Compound  Space group  Method  Bulk modulus [GPa]
Hg3ZnTe4  I-42m  DFT-PBEsol  44
GeSi4C5  Imm2  DFT-r2SCAN  219
YSc6GaN8  Cmmm  PET-MAD-S 1.6 (machine-learned potential)  189
TaNbNi2  P4/mmm  DFT-PBEsol  218
MoSi2-type Zr2Pd  -  DFT-r2SCAN  130
NbTi3Ge2  I4mm  PET-OMAD-S (machine-learned potential)  137
TaAgCu4  F-43m  vdW-DF  140
Mg6ZnGa  Pm-3  DFT-HSE06  42
half-Heusler LiInGe  -  DFT-PBEsol  48
BaGa2O4 (barium gallate)  Fd-3m  DFT-PBEsol  135
YRhPtAu  Pmmm  PET-OMAD-S (machine-learned potential)  162
Hf2Ti2CN3  P4mm  DFT-PBEsol  264